1. triclinic CuMn2As2O8(001) slab in P-1, #2, 18.5 Å film: DFT-r2SCAN magnetic moment 0.85 μB/atom
2. monoclinic ordered Sn0.5Ge0.5 in Cm, #8, substitutional As on the Ge site (AsGe) (next to 2 Ge and 2 Sn), 1 in 18: DFT (LDA) density of states within about 0.4 eV of the Fermi level 0.138 states/eV per atom
3. tetragonal Sc2MgGe2 in P4/mbm, #127: r²SCAN+D3(BJ)-ATM volume 19.0 Å³/atom
4. hexagonal BiInO2(10-10) slab in P63/mmc, #194, 5.8 Å film: HISS (remark: doubtful) work function 3.78 eV
5. trigonal Cd2SrAs2 in P-3m1, #164, substitutional In on the Cd site (InCd), 1 in 12: PET-OMAD-S (machine-learned potential) substitution energy 0.30 eV
6. tetragonal AgAuHf(100) slab in P4/nmm, #129, 6.9 Å film: DFT-HSE06 density of states within about 0.2 eV of the Fermi level 0.500 states/eV per atom
7. Mg4Pd3Au in R-3m, (11-20) surface, 4.5 Å film: DFT-r2SCAN surface energy 1.10 J/m2
8. orthorhombic Ga3Ag4 in Fmm2, #42: MACE-MPA-0 (machine-learned potential) (remark: doubtful) volume 17.9 Å³/atom
9. wolframite-type MoNiO4, substitutional Au on the Ni site (AuNi), 1 in 4: DFT-r2SCAN (remark: not the ground state) net spin moment of the cell 6.975 μB, largest spin moment on one atom 1.665 μB
10. tetragonal Li2RbF3(100) slab in I4/mmm, #139, 5.8 Å film: WC electron affinity 1.07 eV
11. orthorhombic Pt2ZrMg3 in Pmc21, #26, neutral Mg vacancy (VMg) (next to 6 Mg, 4 Pt and 2 Zr), 24-atom cell, from the pure elements: DFT-r2SCAN formation energy 1.56 eV
12. Cu2InAlTe4 in I-4, Ge substituting for In, 1 in 5: DFT-r2SCAN substitution energy 1.59 eV
13. cubic MoNaF6(001) slab in Fm-3m, #225, 4.2 Å film: DFT-PBEsol largest spin moment on one atom 0.566 μB
14. rhombohedral Zr2Hf2C3O in R-3m, #166, substitutional N on the O site (NO), 1 in 4: vdW-DF2 density of states within about 0.4 eV of the Fermi level 0.275 states/eV per atom
15. Ti2TaRu4Al in R3m, Nb substituting for Ta, 1 in 4: r²SCAN+SOC density of states within about 0.4 eV of the Fermi level 0.135 states/eV per atom
16. orthorhombic AuYLaSi3 in Fmmm, #69, neutral Si self-interstitial (Si_i), 24-atom cell: vdW-DF density of states within about 0.4 eV of the Fermi level 0.343 states/eV per atom
17. orthorhombic ZnCu2GeS2Te2 in Fmm2, #42: DFT (LDA) density of states within about 0.4 eV of the Fermi level 0.174 states/eV per atom
18. Mo3N2 in R-3c, (10-11) surface, 8.3 Å film: r²SCAN+SOC (remark: doubtful: it includes the strain energy of another functional's geometry) surface energy 2.20 J/m2
19. hexagonal Bi3Ag2Au3 in P63/mcm, #193, neutral antisite Ag on the Au sublattice (AgAu), 32-atom cell, from the pure elements: r²SCAN+SOC (remark: doubtful: the cells may differ in a second way, such as a distortion that only some of them made, so their differences needn't come from the stated change) formation energy 0.07 eV
20. orthorhombic CuMgPI in Pmm2, #25, substitutional Te on the P site (TeP), 12.5% Te: DFT-r2SCAN density of states within about 0.4 eV of the Fermi level 0.421 states/eV per atom
21. AgAuPdSn in F-43m, (110) surface, 13.8 Å film: BEEF-vdW work function 4.69 eV
22. monoclinic Al3PAs2 in Pm, #6, neutral antisite P on the Al sublattice (PAl) (site 3 of 6), 48-atom cell, from the pure elements: MS1 (remark: doubtful: it includes the strain energy of another functional's geometry) formation energy 3.37 eV
23. Ti2Ru in Cmcm: r²SCAN+D3(BJ)-ATM density of states within about 0.4 eV of the Fermi level 0.719 states/eV per atom
24. Cu2SiS2Se in Imm2, (010) surface, 16.5 Å film: vdW-DF-cx (remark: doubtful: it includes the strain energy of another functional's geometry) surface energy 0.56 J/m2